DFT results

Ga8Au4Re3Mn (Fmm2) by r2SCAN (remark: doubtful: it includes the strain energy of another functional's geometry) → mixing enthalpy with respect to Pmma MnAuGa2 and Pmma ReAuGa2 -24.44 meV/atom